r2SCAN run on B19 MoRh [Pmma], (100) surface, ending in MoRh over MoRh finished: vacuum work function = 4.7 eV
r2SCAN+rVV10 with HSE06 band edges run on Cd3HgSe4 [No. 215], point defect Li_Cd, at the allowed chemical potentials that minimize its formation energy (remark: further charges may be stable) finished: defect formation energy E^f for a mid-gap Fermi level = 0.45 eV
r2SCAN+rVV10 with HSE06 band edges run on BiIO4 [No. 29], point defect Bi_i finished: E(+3/+1) - E_VBM = 1.79 eV, E_CBM - E(+3/+1) = 1.75 eV, E(+1/-1) - E_VBM = 1.88 eV, E_CBM - E(+1/-1) = 1.67 eV
r2SCAN run on Hf2Ti2C3 [C2/m] finished: mean atomic volume = 13 Å³ per atom
r2SCAN run on LaO19Ta7 [No. 188], (0001)-oriented surface, a half-occupied layer of O termination above O finished: calculated surface gap = 2.93 eV
r2SCAN with HSE06 band edges run on BiCu2LaO2Se2 [No. 99], point defect Mg_La, at the allowed chemical potentials that minimize its formation energy finished: defect formation energy E^f for a mid-gap Fermi level = 0.46 eV
r2SCAN+rVV10 with HSE06 band edges run on CuS3Sb [No. 148], point defect Cu_i, at the allowed chemical potentials that minimize its formation energy (remark: further charges may be stable) finished: defect formation energy E^f for a mid-gap Fermi level = 0.04 eV
r2SCAN run on eta-AuSn4 [No. 68], neutral point defect v_Au, Au-rich finished: energy of formation = 0.9 eV